Simulation summary

r2SCAN run on Ru (elemental ruthenium) (Fm-3m), coherent twin boundary on (111), under 2% tensile biaxial strain in the plane (remark: rough) finished: expansion normal to the fault plane = -0.05 Å
r2SCAN run on AlAs (aluminium arsenide) (F-43m), antiphase boundary on (112), after sliding sideways from the ideal structure, mean of two inequivalent boundaries finished: expansion normal to the fault plane = 0.111 Å